Computed values

| formula | space group | case | functional | electron affinity [eV] |
|---|---|---|---|---|
| cubic BaTaF7(1 0 0) slab | Pa-3, no. 205 | top layer F, then F, F (out of TaF), F, Ta (out of TaF) and F, from the bulk band edges | HSE06 hybrid DFT | 4.1 |
| MgFe(CO3)2 | P-1 | (011) surface, ending in 2 O over MgFeC2O2, from the bulk band edges | HSE06 hybrid DFT | 2.2 |